{"formula": "Si(100)-(2×1) passivated with one H per dimer atom (two per dimer)", "case": "etch step (*O)2(*SiH)SiH + H2O2(g) → (*O)2SiH(OH) + *SiH(OH) (H2O2 breaking the Si-Si dimer bond; O inserted in two of its back bonds), cell area 1.18 nm²", "xc": "r²SCAN+rVV10", "remark": "this method missed its lab check on barriers; a lower path may exist; its electronic state is in doubt", "intrinsic barrier from the adsorbed state [eV]": 1.08, "energy of the TS referenced to the separated reactants [eV]": 0.72, "E_b,rev [eV]": 6.76, "effective activation energy E_a,eff (largest uphill climb from any state to a later one) [eV]": 1.08}
{"formula": "SiO2(101) (α-cristobalite, 4.9 surface Cl/nm²)", "case": "reaction HfCl4 → HfCl3* + Cl* (opening one of the surface's Si-O bonds), supercell area of 1.63 nm²", "xc": "ωB97M-V//r²SCAN+rVV10", "remark": "r2SCAN+rVV10 missed its lab check on barriers", "transition-state energy relative to the adsorbed state [eV]": 2.35, "transition-state energy referenced to the reactants at infinite separation [eV]": 1.91}